| Formula | Symmetry | System | Theory | Result |
|---|---|---|---|---|
| Pt4GeSi3 | Pm | +1.2% biaxial strain in the (100) plane | DFT (LDA) | density of states within about 0.2 eV of the Fermi level 0.260 states/eV per atom |
| MgSc7 | P-6m2 | -2.4% biaxial strain in the (0001) plane | DFT-PBEsol | density of states within about 0.2 eV of the Fermi level 1.888 states/eV per atom |
| GeSi7 | R3 | - | optB88-vdW | density of states within about 0.2 eV of the Fermi level 0.094 states/eV per atom |
| LiLaCdSb2 | Pmmm | - | DFT-PBEsol | density of states within about 0.2 eV of the Fermi level 0.370 states/eV per atom; shear modulus (Hill average) 26.89 GPa; Young's modulus (Hill average) 68.96 GPa; Poisson's ratio (Hill average) 0.282; longitudinal speed of sound in a polycrystal 3.665 km/s; transverse speed of sound in a polycrystal 2.018 km/s |
| IrCoAl2 | P4/mmm | - | SCAN | density of states within about 0.2 eV of the Fermi level 0.216 states/eV per atom; mean Fermi velocity 6.485 10⁵ m/s; spin polarisation near the Fermi level 33.99 %; largest spin moment on one atom 0.639 μB |
| TiCrC2 | R-3m | (0001)-plane biaxial strain: -0.8% | DFT-PBE | density of states within about 0.2 eV of the Fermi level 0.462 states/eV per atom; mean Fermi velocity 2.916 10⁵ m/s |
| MoCu5 | Cm | - | DFT (LDA) | density of states within about 0.2 eV of the Fermi level 0.577 states/eV per atom |
| Ba2TaTiO6 | P4/mmm | - | DFT-PBEsol | density of states within about 0.2 eV of the Fermi level 0.209 states/eV per atom |